| Formula | Space group | System | Functional | Remark | Result |
|---|---|---|---|---|---|
| AuBi | - | (110) film, about 10 Å thick, with silver in place of the outermost gold | PBEsol | - | work function 4.35 eV |
| Co4PdNi | #38 | (010)-oriented surface, d_slab = 3.8 Å | r2SCAN | - | work function 4.43 eV |
| Zr6BI12 | #148 | neutral B interstitial, 38-atom supercell, referenced to the pure elements | LDA | doubtful: it includes the strain energy of another functional's geometry | formation enthalpy 1.01 eV |
| MgY2Sc | #123 | (110)-oriented surface, d_slab = 9.9 Å | LDA | - | work function 3.25 eV |
| La2Pt4Ga3Si | C222 | Ge substituting for Ga (5-fold site), 1 in 9 | PET-OMat-S (machine-learned potential) | - | ΔE_sub -0.01 eV |
| Mg3Cd2HgS6 | P3m1 | Au substituting for Hg, 1 in 4 | r2SCAN | - | unit-cell edge length a 4.084 Å; unit-cell edge length c 19.94 Å; mean dopant-site bond length (CN = 4) 2.503 Å; ΔV/V (per-atom volumes) -0.604 % |
| CoNi2CuAl4 | #99 | - | PBEsol | - | density of states within about 0.4 eV of the Fermi energy 0.378 states/eV per atom; spin polarisation near the Fermi level 4.38 %; maximum local spin moment 0.450 μ_B |
| InGa4PN3Sb | Cm | - | PET-OMat-S (machine-learned potential) | doubtful: the cell and its end members may not have kept one structure | mixing enthalpy with respect to Imm2 InGa4P4Sb and Imm2 InGa4N4Sb 91.18 meV atom⁻¹ |
| Nb6Zn7 | #166 | Ga-for-Zn substitution (6-fold site), 1 of 28 replaced | r2SCAN | - | unit-cell edge length a 5.047 Å; unit-cell edge length c 27.31 Å; mean dopant-site bond length (CN = 6) 2.563 Å; ΔV/V (per-atom volumes) 0.064 % |
| 16H polytype of CdI2 | #186 | sheet, N = 3 layers | rVV10 | - | cleavage energy 0.28 J/m² |
| Ti4Si5Ge3 | #8 | - | PBEsol | - | compression modulus 133 GPa |
| Au5Ag6Zn | #71 | - | PET-OMat-S (machine-learned potential) | without LO-TO splitting | ω_max(Γ) 147 1/cm |
| Mg5Rh6Sn | #65 | (010)-oriented surface, d_slab = 6.6 Å | HISS | doubtful: it includes the strain energy of another functional's geometry | specific surface energy 1.79 J/m² |
| Mg3Zn18S9P2Te10 | #1 | mid pair | LDA | doubtful: it includes the strain energy of another functional's geometry | energy of the pair relative to the two isolated defects 0.059 eV |
| Fe2Mo | #194 | (10-10)-oriented surface, d_slab = 8.0 Å | PBEsol | - | avg. NN distance rNN 2.379 Å; distance between the top and bottom atomic planes of the slab 6.920 Å; shortest interatomic distance 2.186 Å |
| Ta4AlRh11 | I4/mmm | - | r2SCAN | - | density of states within about 0.4 eV of the Fermi energy 0.485 states/eV per atom |
| HfV2P | Cmcm | (110) surface, 12.6 Å film | r²SCAN+D3(BJ)-ATM | - | work function 3.84 eV |
| Y2Sc2Ge2N | I4/mmm | (100) surface, 10.6 Å film | HSE06 | - | density of states within about 0.2 eV of the Fermi energy 0.308 states/eV per atom |
| TiAgAl2 | #119 | (100)-oriented surface, d_slab = 3.9 Å | r2SCAN | - | work function 3.87 eV |
| Ta4V3 | #191 | - | r2SCAN | - | unit-cell edge length a 4.969 Å; unit-cell edge length c 5.292 Å |
| Ba3YSb3 | #15 | Rb-for-Ba substitution (4-fold site), 1 of 12 replaced | r²SCAN+SOC | doubtful: it includes the strain energy of another functional's geometry | ΔE_sub 1.78 eV |
| CsK4H5 | C2/m | (110) surface, 11.5 Å film | PBEsol | - | electron affinity χ 1.04 eV |
| LaGaSe2 | Pmc21 | neutral La vacancy, 32-atom cell | r2SCAN | - | average outward breathing displacement of the defect's nearest neighbours 0.034 Å; largest displacement magnitude among host-lattice atoms 0.269 Å |
| VGeSb | P4/nmm | (100) surface, 3.6 Å film | r²SCAN+SOC | - | E_vac − E_VBM 4.50 eV |
| ScAuGa | #187 | Hg-for-Ga substitution, 1 of 12 replaced | r2SCAN | doubtful | ΔE_sub 0.97 eV |
| Ru2PdNiSi4 | Pm | - | PBEsol | - | density of states within about 0.4 eV of the Fermi energy 0.317 states/eV per atom |
| Rb2RhF6 | P-3m1 | - | r²SCAN0 | - | calculated occupied-unoccupied gap 3.499 eV; maximum local spin moment 0.724 μ_B |
| Zr2Ti2CN3 | #160 | - | PET-OMat-S (machine-learned potential) | - | VRH shear modulus G 145.9 GPa; VRH-averaged elastic modulus E 365.1 GPa; elastic modulus C11 431.2 GPa; elastic modulus C12 144.5 GPa; elastic modulus C13 157.1 GPa; elastic modulus C33 424.1 GPa |
| beta′-AgCd | - | (110)-oriented surface, d_slab = 11.7 Å | r2SCAN | - | avg. NN distance rNN 2.892 Å; distance between the top and bottom atomic planes of the slab 9.764 Å; shortest interatomic distance 2.877 Å |
| Mg3Zn2Sn | #123 | (110)-oriented surface, d_slab = 11.7 Å | PBEsol+D3(BJ) | - | work function 3.97 eV |
| Mg2MnI6 | #162 | sheet, N = 2 layers | r²SCAN+rVV10 | - | avg. NN distance rNN 2.909 Å; vertical distance between the top and bottom atoms 10.22 Å; average spacing between neighboring layers 6.884 Å |
| BaGaSbF | #129 | (100)-oriented surface, d_slab = 9.6 Å | HSE06 | - | calculated energy band gap 0.57 eV |